First-principles data

Q: What does HSE06 on r2SCAN geometries give for an O atom (bonded to 1 In, 1 Ga and 1 Zn; 3.51 Å from the defect) at interstitial H (charge +1; as a hydroxyl; nearest metals Zn at 2.4 Å, In at 2.6 Å, In at 2.9 Å, In at 3.1 Å and Ga at 3.2 Å) in a-InGaZnO4 (low density, 5.24 g/cc) (remark: such values missed their lab check; a learned potential made the glass)?
A: The nuclear quadrupole coupling constant C_Q of ¹⁷O is 5.76 MHz.

Q: What does r²SCAN give for a Bi-on-Zn substitution in B4 ZnO (in the q = +3 charge state) (remark: such values missed their lab check)?
A: The O 1s ΔBE (initial state, defective minus perfect crystal, 4-atom average at 2.1 Å from the defect center) is 2.42 eV and the ΔE_B(O 1s) w.r.t. perfect bulk (initial-state approx., 1 atom, 2.3 Å from defect center) is 2.02 eV.

Task: estimate the scalar-relativistic MP2 result for the isolated neutral Br–Hg diatomic system (lowest-energy electronic solution found, vs. two non-interacting atoms) (remark: not checked against measurements).
Answer: interatomic potential at 0.5 Å 3323.2 eV, interatomic potential at 0.6 Å 1772.3 eV, interatomic potential at 0.7 Å 1026.7 eV, interatomic potential at 0.8 Å 623.2 eV, interatomic potential at 0.9 Å 383.6 eV and interatomic potential at 1 Å 238.3 eV

Task: estimate the r2SCAN+rVV10 result for a full inhibitor layer of 1-octanethiol (bound by OctSH → C8H17S* + ½ H2) on clean Mo(110) (inhibitor coverage 5.9 nm⁻² (molecules), 1.54 nm² cell) (remark: this method missed its lab check on layers' densities and losses).
Answer: average energy change of the reaction per molecule -3.07 eV and reaction energy for refilling the vacancy left by the most weakly bound molecule -3.34 eV

Task: estimate the HSE06 result for tetragonal P42/nmc ZrO2 co-doped with Al on 3.12% of cation sites and F on 1.56% of anion sites (σ = 0, single SQS configuration, Zr31AlO63F) (remark: not checked against measurements).
Answer: pseudocubic short-axis length 5.070 Å, intermediate pseudocubic lattice constant 5.070 Å and longest pseudocubic lattice parameter 5.204 Å

Q: What does ωB97M-V//ωB97X-D3(BJ) give for the gas-phase dissociative electron attachment e⁻ + HfCp2(NH2)2 → HfCp2(NH2) + NH2⁻ (remark: not checked against measurements)?
A: The thermochemical threshold E_th(0 K) is 3.08 eV.

Q: What does r2SCAN ΔSCF on r2SCAN+rVV10 geometries give for a surface Rh atom (bonded to 9 Rh, and to O and C of the adsorbate; level with the adsorbate-free surface's top heavy atom; one of 2 alike) beside intact adsorbed dicobalt hexacarbonyl tert-butylacetylene on clean Rh(111) (surface coverage 1.01 nm⁻²) (remark: its lab check passed, but had no case like this; at best metastable, as a reacted form is lower)?
A: The binding energy of the Rh 3d5/2 photoemission line (zero at the Fermi level, calibrated using one measured line) is 307.00 eV, the Rh 3d5/2 core-level shift with respect to the substrate line is -0.22 eV, the Rh 3d5/2 CLS in the initial-state approximation, relative to the substrate peak is -0.28 eV and the Rh 3d5/2 core-level shift from the substrate line (final-state part only) is 0.06 eV.

Task: estimate the scalar-relativistic r2SCAN result for the isolated neutral Te–La diatomic system (lowest electronic state found, interaction energy divided by the bare nuclear Coulomb repulsion) (remark: not checked against measurements; r2SCAN's free La atom has a configuration that isn't the lowest in CCSD(T)).
Answer: ratio of the interatomic potential to the unscreened nuclear Coulomb repulsion at 1.2 Å 0.00430, ratio of the interatomic potential to the unscreened nuclear Coulomb repulsion at 1.3 Å 0.00327, ratio of the interatomic potential to the unscreened nuclear Coulomb repulsion at 1.4 Å 0.00247, ratio of the interatomic potential to the unscreened nuclear Coulomb repulsion at 1.5 Å 0.00184, ratio of the interatomic potential to the unscreened nuclear Coulomb repulsion at 1.6 Å 0.00136 and ratio of the interatomic potential to the unscreened nuclear Coulomb repulsion at 1.8 Å 0.000683

Q: What does r2SCAN ΔSCF on r2SCAN+rVV10 geometries give for an O atom (bonded to C and Ta; one of 5 alike) of intact adsorbed Ta(OEt)5 on α-cristobalite SiO2(101) surface with 4.9 single silanol groups per nm² (surface coverage 0.61 nm⁻²) (remark: its lab check passed, but had no case like this)?
A: The O 1s core ionization energy (relative to the vacuum level of the surface with no adsorbate, calibrated using one experimental peak) is 536.51 eV, the O 1s core-level shift with respect to the substrate line is -1.46 eV, the O 1s CLS in the initial-state approximation, relative to the substrate peak is -0.59 eV and the O 1s core-level shift from the substrate line (final-state part only) is -0.87 eV.

Q: What does RPBE on r2SCAN+rVV10 geometries give for a shorted capacitor of tetragonal (P4mm) KNbO3 (001) between TiN(001) electrodes (17 cation planes thick, ending in NbO2, rock-salt TiN strained to fit the film, abrupt single-domain model) (remark: not checked against measurements; the electrode is strained by up to 6.0%; sensitive to the k-mesh; carriers spilled into the film in r2SCAN+rVV10, so barriers and fields reflect a pinned band edge, not the interface)?
A: The electric field across the film thickness (negative when opposing the polarisation) is -0.1 MV/cm.

Task: estimate the transition-state theory on ωB97M(2)//PBE0-D3(BJ) with Lindemann falloff result for the gas-phase reaction SiF2I2 → SiF2 + I2 (remark: the same calculation in ωB97M-V missed its lab check on main-group rates).
Answer: log10(k_uni/s⁻¹) at 300 °C, 100 Pa N2 buffer gas -17.5

Task: estimate the r2SCAN-D4/SMD//B3LYP-D4 result for the Ge(OH)2F-SiH3 + CH3C(O)OOH reaction in water (Ge-Si bond oxidation, cluster model of SiGe) (3 extra explicit H2O, [etchant] = 1 M, multistep oxidation pathway) (remark: this method missed its lab check; in ωB97M-V/SMD it lies below a neighboring minimum, so is no barrier from that side).
Answer: ΔG at 25 °C from the separated reactants to the first transition state (Ge–O bond formation with hydrogen transfer) 23.3 kJ mol⁻¹

Task: estimate the r2SCAN with half a core hole result for an O atom (neighbours Zn at 1.99 Å (which has 3 O), In at 2.08 Å (5 O), In at 2.11 Å (5 O), Zn at 2.42 Å (4 O); 2.39 Å from the defect) at an O vacancy (charge 0; the missing O was bonded to 1 In and 3 Zn; nearest metals Zn at 1.5 Å, Zn at 1.7 Å, Zn at 1.7 Å, Zn at 2.7 Å and In at 3.0 Å) in amorphous InZnO_x (In/Zn = 1/1) (broadened by 1 eV, energy scale aligned to the experimental peak of ZnO) (remark: not checked against measurements; a learned potential made the glass; it may ionize in a larger cell; includes a lasting rearrangement of the glass).
Answer: O K-edge XAS peak cross-section (1st of 2 peaks) 0.96 Mb and cross section at the 2nd of 2 maxima in the O K-edge NEXAFS 0.62 Mb

Task: estimate the HSE06-D3(BJ)//r2SCAN+rVV10 result for the reaction Si* + F* + SiI4(g) → SiI* + SiFI3(g) at a top Si atom (originally bonded to 3 N and 1 F) on Si3N4(0001) (beta phase) with surface concentrations of 6.0 × 10¹⁴ F/cm² and 6.0 × 10¹⁴ NH/cm² (1.50 nm² slab cell) (remark: not checked against measurements).
Answer: reaction energy for uptake of the ligand 0.21 eV

Task: estimate the r2SCAN+rVV10 result for the band of the O-H stretch of OH bonded to Hf (3 modes per cell) at the reacting site before the step O-H* + HfI4 → O-HfI3* + HI on hydroxylated monoclinic HfO2(-111) with terminal and bridging OH densities of 2.3 and 2.3 nm⁻² respectively (1.3 nm² per periodic cell) (remark: such values missed their lab check in r2SCAN+rVV10).
Answer: harmonic freq. (intensity-weighted avg.) 3811 1/cm, Morse-corrected vibrational frequency 3626 1/cm and harmonic wavenumber after deuteration (H → D) 2774 1/cm

Task: estimate the LC-ωPBE-D3(BJ)/SMD//B3LYP-D4 result for the aqueous cleavage of the Sn-O bond of Sn(OH)3-OSn(OH)2CH3 (a cluster model of a tin-oxo resist) by HF2⁻ (explicit solvation by 3 extra H2O, etchant conc. 1 M, alternate mechanism to the lowest found, via initial addition of the new ligand to the metal) (remark: this method missed its lab check; the metal has fewer neighbors than in many solids, so may react far more easily than its film; the metal may hold too few waters; ωB97M-V's barriers on metals are below measured ones; forms with a further bridge, which can be much lower, were left out).
Answer: Gibbs energy of activation at 25 °C taken as the largest increase from the reactants or any preceding minimum 53.2 kJ mol⁻¹

Task: estimate the HSE06 (relaxed in HSE06) result for molecular O2 at an interstitial site in a-In-Zn-O (In:Zn atomic ratio 5:1) (at a site beside a void where it rests at charge 0 as a triplet O2 molecule, with O bonded to In at 2.37 Å, In at 2.44 Å, and O bonded to no metal) (remark: a learned potential made the glass; not checked against measurements, and a related check on crystals missed; one site in one model; includes a lasting rearrangement of the glass).
Answer: U_eff 0.62 eV

Q: What does ωB97M-V//ωB97X-D3(BJ) give for gaseous ZnMe(nBu) (name: butyl(methyl)zinc) (remark: not checked against measurements)?
A: The adiabatic ionisation potential (AIP) is 8.31 eV.

Q: What does scalar-relativistic r2SCAN give for the isolated neutral Mn–Co diatomic system (lowest-energy state found, separate α and β spatial orbitals)?
A: The total spin squared ⟨S²⟩ at an interatomic distance of 2 Å is 12.18.

Q: What does r²SCAN give for a Zn atom (bonded to 4 O; 3.77 Å from the defect) at an O vacancy holding two H (charge 0; as two H on metals; the missing O was bonded to 4 In; nearest metals In at 2.3 Å, In at 2.6 Å, In at 2.6 Å, In at 2.8 Å and Zn at 3.0 Å) in amorphous In-Zn oxide (In:Zn = 1:2) (remark: not checked against measurements; a learned potential made the glass; with the core hole its sign may differ)?
A: The initial-state ΔBE(Zn 1s) vs. the Zn mean in the defect-free film is -0.32 eV and the ΔE_B(Zn 1s, initial state) with respect to the same site in the defect-free cell is -0.02 eV.

Task: estimate the ωB97M-V/SMD//B3LYP-D4 with no outer waters result for [Zn(C3H4N2)2(H2O)4]²⁺(aq) (octahedral, singlet, ligand bound by 2 ring N, protonated at ring N ×2; ligand, in any protonation state: pyrazole).
Answer: IAO charge on Zn 1.55 e, mean intrinsic atomic orbital charge per pyrazole ligand 0.09 e, IAO charge per coordinated H2O (avg.) 0.07 e and highest IAO charge on any H atom 0.433 e

Task: estimate the r²SCAN result for amorphous indium zinc oxide (In:Zn = 2:1 in atomic ratio) with interstitial hydrogen (H attached to In (1.91 Å) and a second In (2.09 Å), 2.55 Å from the closest O, charge state q = -1) (remark: a learned potential made the glass; this method's wavenumbers just missed their lab check).
Answer: highest harmonic wavenumber of H 1205 1/cm and Bader charge on H -0.45 e

Task: estimate the r2SCAN+rVV10 result for the 13-cation-layer unsupported (110) slab of anatase TiO2 (space group I41/amd) (clean slab) (remark: not checked against measurements).
Answer: mean cation–O bond length for 2-coordinate O at the surface 1.85 Å, average Bader charge of surface O_2c -1.08 e, mean cation–O bond length for 3-coordinate O at the surface 1.95 Å and average Bader charge of surface O_3c -1.17 e

Task: estimate the transition-state theory on optB88-vdW//r2SCAN+rVV10 result for the reaction O-H* + HfCl4 → O-HfCl3* + HCl at a full inhibitor layer of acetylacetone (enol) (bound by Hacac + OH* → C5H7O2* + H2O; 2.5 per nm²), less one molecule per cell, on model ruthenium native oxide, disordered RuO2 on Ru(0001), OH density 3.8 per nm² (lateral cell area 1.57 nm², under 10 Pa of gas) (remark: not checked against measurements; an unconfirmed saddle; its electronic state is in doubt; one patch of a glass that a learned potential made; with estimated vibrations).
Answer: E_a(from adsorbed state, 250 °C) in the Arrhenius rate law 0.14 eV, log k (base 10, k in s⁻¹) for the surface reaction from the adsorbed state at 250 °C 11.8 and log10 of the reaction probability per impingement at T = 250 °C 0.0